The band of the antisymmetric deformation of CH3 bonded to C (2 modes per cell) at the reacting site after the step O-H* + Hf(MeCp)2Me(OMe) → O-Hf(MeCp)Me(OMe)* + MeCpH on α-cristobalite SiO2(101) with 4.9 single silanols per nm² (1.6 nm² cell) was studied in PBEsol (remark: such values missed their lab check in r2SCAN+rVV10; the product may have lower forms), where its intensity-weighted mean harmonic frequency equals 1424 cm^-1. An O atom (bonded to C, and to Y of the surface) of intact adsorbed HCOOH on uncovered (111) face of Y2O3 in its bixbyite form (adsorbate coverage of 0.52 per nm²) was studied in HSE06 ΔSCF on r²SCAN+rVV10 geometries (remark: not checked against measurements; at best metastable, as a reacted form is lower), where its EB(O 1s) − EB(O 1s, O bonded to C in HCOOH gas) equals -3.56 eV. An O atom (bonded to 3 Hf at 1.98 to 2.20 Å; 2.8 Å from the defect's centre; 4.6 Å into the amorphous HfO2 from the SiO2/HfO2 interface nearest the channel's upper face) at an O vacancy (charge 0; 3.5 Å into the amorphous HfO2 from the SiO2/HfO2 interface nearest the channel's upper face) in a stack of HfO2/SiO2/Si(001) was studied in HSE06 ΔSCF (remark: atoms' shifts narrowly missed their lab check; one small model of the interface), where its ΔEB(O 1s) relative to the same atom in the defect-free system equals -0.09 eV. The reaction Zn(CH3)2(g) → ZnCH3* + CH3* (dissociative adsorption; ZnCH3 goes to the P atom and CH3 to the In atom) at two top atoms that face each other across a trough (bare In and bare P) on clean InP (110) (surface cell area 1.47 nm²) was studied in r²SCAN+rVV10 (remark: this method missed its lab check on barriers), where its Ea from the adsorbed state equals 0.22 eV, its transition-state energy relative to the separated reactants equals -0.77 eV, its reverse barrier equals 0.14 eV and its overall barrier height, largest energy difference between any state and a later, higher one equals 0.22 eV. the reactant complex of the gas-phase oxidative addition Ru(acac)2(CO) + HI → RuH(acac)2I(CO) (singlet; acac: acetylacetonate) was studied in PBE0-D3(BJ)//ωB97X-D3(BJ) (remark: not checked against measurements), where its enthalpy relative to the separated reactants at 298 K equals -45.6 kJ/mol. An O atom (in CHO2; bonded to C, and to Sn of the surface; one of 2 alike) of reacted HCOOH (split into CHO2 (on Sn) and H (on O)) on bare rutile SnO2(110) (coverage 0.78 per nm²) was studied in HSE06 ΔSCF on r²SCAN+rVV10 geometries (remark: not checked against measurements; other products may be lower), where its EB(O 1s) − EB(O 1s, O bonded to C in HCOOH gas) equals 0.05 eV. Within r²SCAN, S substituting for Al at the Σ5 (310)[001] symmetric tilt grain boundary in CsCl-type IrAl (one solute atom per 0.85 nm²) (remark: not checked against measurements; the solute relaxes over 1 Å off that site) is found to have an impurity segregation energy at the most favourable site with respect to a substitutional lattice site in bulk IrAl (negative = exothermic) of -2.57 eV. Within HSE06 on r²SCAN geometries, an O atom (bonded to 1 In, 1 Ga and 1 Zn; 3.48 Å from the defect) at interstitial H (charge -1; as a hydroxyl; nearest metals Zn at 2.5 Å, In at 2.6 Å, In at 2.6 Å, Ga at 2.6 Å and In at 2.9 Å) in a-In–Ga–Zn–O with cation ratio In:Ga:Zn = 3:1:1 (remark: such values missed their lab check; a learned potential made the glass; metals trap two of the electrons, and in HSE06 such forms are almost never as stable as charge +1; includes a lasting rearrangement of the glass) is found to have a ¹⁷O C_Q of 4.50 MHz. An O atom (neighbours Zn at 1.98 Å (which has 4 O), Zn at 2.00 Å (5 O), Zn at 2.08 Å (4 O), In at 2.18 Å (5 O); 2.71 Å from the defect) at an O vacancy (charge +2; the missing O was bonded to 2 In and 1 Zn; nearest metals Zn at 2.3 Å, In at 2.3 Å, In at 2.8 Å, In at 3.1 Å and In at 3.2 Å) in amorphous In-Ga-Zn oxide (In:Ga:Zn = 2:1:3) (1 eV broadening, energy scale calibrated to ZnO's measured peak) was studied in r²SCAN with a full core hole (remark: not checked against measurements; a learned potential made the glass), where its O K-edge XAS peak cross-section (1st of 3 peaks) equals 0.98 Mb, its X-ray absorption cross-section σ at the 2nd of 3 O K-edge peaks equals 0.64 Mb and its absolute height of the 3rd of 3 oxygen K-edge absorption peaks equals 0.47 Mb. Molybdenum substituting for aluminum (MoAl) in wurtzite AlN (+2 charge state, S = 1/2, symmetry close to Cs) was studied in PBEsol on HSE06 geometries, where its summed spin population Σρ(Al) equals 0.09 electrons, its summed spin population Σρ(Mo) equals 0.70 electrons and its summed spin population Σρ(N) equals 0.21 electrons. the transition state for the gas-phase protolysis reaction Rh(CH2CHCH2)(CO)2 + PH3 → Rh(PH2)(CO)2 + CH3CHCH2 (reaction step 1 of 2 on the singlet potential energy surface) was studied in ωB97X-D3(BJ), where its H-C bond distance (bond that forms during the reaction) equals 2.63 Å and its H-C Mayer bond order (bond formed by the reaction) equals 0.00. Within ωB97M-V/SMD//B3LYP-D4, Al–N bond cleavage in Al(OH)2(H2O)-NHAl(OH)2(H2O) (a cluster model of AlN) by H3PO4 in aqueous solution (extra explicit waters: 3, etchant: 1 M, path: new group binds to the metal first) (remark: this method missed its lab check; the metal has fewer neighbors than in many solids, so may react far more easily than its film; the metal may hold too few waters; ωB97M-V's barriers on metals are below measured ones; forms with a further bridge, which can be much lower, were left out) is found to have a gas-phase electronic contribution to ΔG‡ at 25 °C of -36.4 kJ/mol, a continuum solvation correction ΔΔG_solv to the free-energy barrier at 25 °C of 109.3 kJ/mol, a contribution of the zero-point energy change to the free energy of activation at 25 °C of -11.7 kJ/mol, a thermal enthalpy correction to ΔG‡ (excluding ZPE) at 25 °C of 1.3 kJ/mol and a -TΔS term in the Gibbs free energy barrier at 25 °C of -4.1 kJ/mol. Within r²SCAN, an In atom (bonded to 5 O; to 6 O without the defect; 2.36 Å from the defect) at interstitial H (charge -1; as a hydroxyl; nearest metals In at 2.4 Å, Ga at 2.4 Å, In at 2.6 Å, In at 2.6 Å and In at 3.1 Å) in amorphous ternary oxide containing indium and gallium in a mole ratio of 2 to 1 (remark: not checked against measurements; a learned potential made the glass; metals trap two of the electrons, and in HSE06 such forms are almost never as stable as charge +1; includes a lasting rearrangement of the glass; without the cell's charged background, about 0.2 eV higher per unit of positive charge; with the core hole its sign may differ) is found to have an In 1s XPS binding energy shift (initial-state approximation) referenced to the mean of all In sites in the defect-free film of 0.42 eV and an In 1s binding energy shift in the initial-state approximation, relative to the same atom without the defect of 0.36 eV. Within r²SCAN, an O atom (bonded to 2 In and 1 Zn; 3.96 Å from the defect) at an O vacancy holding one H (charge +1; as H on metal; the missing O was bonded to 1 In, 1 Ga and 2 Zn; nearest metals In at 2.0 Å, Zn at 2.1 Å, Zn at 2.3 Å, Ga at 2.5 Å and In at 3.6 Å) in a-In–Ga–Zn–O with cation ratio In:Ga:Zn = 3:2:1 (remark: not checked against measurements; a learned potential made the glass; includes a lasting rearrangement of the glass; without the cell's charged background, about 0.2 eV higher per unit of positive charge; with the core hole its sign may differ) is found to have an O 1s XPS binding energy shift (initial-state approximation) referenced to the mean of all O sites in the defect-free film of -0.14 eV and an O 1s binding energy shift in the initial-state approximation, relative to the same atom without the defect of -0.05 eV. Within B2GP-PLYP-D3(BJ)//ωB97X-D3(BJ), gaseous V(NtBu)Cl3 (name: (tert-butylimido)trichlorovanadium) (remark: not checked against measurements; the ion is at best metastable) is found to have an adiabatic ionisation energy of 9.88 eV. Within r²SCAN, crystalline Si3Ge (P-4m2) with 1.9×10²⁰ cm⁻³ of N impurities at 1.56% Ge-site occupancy (ordered alloy, neutral dopants (periodic supercell), pristine r2SCAN lattice, site symmetry Cs, spin-orbit coupling excluded) (remark: not checked against measurements; another form is close in energy, and other methods may prefer it) is found to have a spin-down (minority) shift on doping of the lowest branch of the split conduction band edge of -0.053 eV, a minority-spin spectral weight of the lowest CBM sublevel of 77 %, a doping-induced energy shift of the second-lowest CBM sublevel, minority spin of 0.180 eV and a CBM spectral weight in the second lowest of its split levels (minority spin) of 19 %.